formula & symmetry & system & method & remark & result \\
\hline
hexagonal Ge₃OZr₅ & P6₃/mcm & neutral V_Zr (8-fold site), 36-atom supercell, elemental reference states & HSE & doubtful: it includes the strain energy of another functional's geometry & E_f 2.77 eV \\
ZrTaAlC & P63mc & O substituting for C, 5.56% O & r²SCAN & - & N(E) within ~0.4 eV of EF 0.320 states/eV per atom \\
Ti3GaC & P4/mbm & - & PET-OMAD-S (machine-learned potential) & doubtful & incompressibility 148 GPa \\
SrZn₂ & - & (101̄1)-oriented film, approximately 14 Å thick, with Ba on the outermost Sr sites & r²SCAN & - & vacuum work function 2.13 eV \\
MgSc3Ir2 & P4/mmm & (110) surface, 4.4 Å film & rev-vdW-DF2 & doubtful: it includes the strain energy of another functional's geometry & surface energy per unit area 1.42 J m⁻² \\
Hf4VC5 & - & (001) film, about 11 Å thick ({100} on the underlying cubic axes) & rev-vdW-DF2 & - & vacuum work function 4.18 eV \\
(100)-oriented tetragonal AuBr₄Cl₂CuRb₂ surface & I4/mmm & 11.1 Å thick & r²SCAN & - & surface energy per unit area 0.15 J m⁻² \\
monoclinic At₈Cd₃Sn & Pm & - & rVV10 & - & average electron effective mass 0.21 m0 \\
ScHCl & R-3m & - & rVV10 & - & calculated energy band gap 0.00 eV \\
(100)-oriented tetragonal Pt₃Rh surface & I4/mmm & 7.8 Å thick & WC & - & vacuum work function 5.55 eV \\
(001)-oriented monoclinic Co₂Ni₈Pt surface & C2/m & 5.4 Å thick & BEEF-vdW & - & calculated energy band gap 0.00 eV \\
(112̄0)-oriented rhombohedral Be₂MgS₅Zn₂ surface & R3m & 7.3 Å thick & SCAN+rVV10 & - & electron affinity 2.97 eV \\
Fe5Co4Pd & P4/m & - & GGA-PBEsol & without LO-TO splitting & highest-frequency Γ mode without LO–TO splitting 286 cm-1 \\
(100)-oriented monoclinic Cs₃I₅Rb₂ surface & C2/m & 22.9 Å thick & HSE & - & electron affinity 1.66 eV \\
orthorhombic Ca₂Ga₄InPt₃ & C222 & Zn_Ga (site 1 of 3), 1 out of 12 & r2SCAN+SOC & doubtful: it includes the strain energy of another functional's geometry & substitution energy 0.39 eV \\
(010)-oriented monoclinic As₂In₅P₂Sb surface & Cm & 8.6 Å thick & r²SCAN & - & electron affinity 3.85 eV \\